| compound | system | theory | remark | initial-state O 1s binding-energy shift caused by the defect (mean over 2 atoms 4.0 Å from the defect's centre) [eV] | initial-state Si 2p binding-energy shift caused by the defect (one atom 4.1 Å from the defect's centre) [eV] |
|---|---|---|---|---|---|
| SiO2 layer on the (001) surface of silicon | O vacancy (charge 0; 3.1 Å into the amorphous SiO2 from the interface; nearest its centre are Si at 1.4 Å, Si at 1.4 Å and O at 2.3 Å) in a stack | PBEsol on HSE06 geometries | atoms' shifts narrowly missed their lab check; one small model of the interface | 0.00 | 0.05 |